Calculated properties

Task: estimate the PBEsol result for the N-decorated Σ5(001) twist GB in fcc-Cu (solute concentration per unit boundary area: 1.56 nm⁻²) (remark: the same calculation in r2SCAN missed its lab check).
Answer: E<sub>seg</sub> at the most stable site (reference: most stable site in bulk Cu, negative = bound) -0.65 eV